First-principles data

1. NiPdTe₄ (space group P2/m, monoclinic): r²SCAN+D3(BJ) wavenumber of the lowest-lying optical phonon at the Brillouin zone centre (negative if imaginary) 72.69 1/cm
2. ordered Cd₀.₈Hg₀.₂S₀.₂Se₀.₈ (space group R3m, rhombohedral), (0001) biaxial strain, ε = +1.6%: r²SCAN wavenumber of the lowest-lying optical phonon at the Brillouin zone centre (negative if imaginary) 19.82 1/cm
3. MoW₂Ta₂ (space group C2/m, monoclinic): HSE06 wavenumber of the lowest-lying optical phonon at the Brillouin zone centre (negative if imaginary) 120.7 1/cm
4. FeSi-type RuGe: SOGGA wavenumber of the lowest-lying optical phonon at the Brillouin zone centre (negative if imaginary) 121.7 1/cm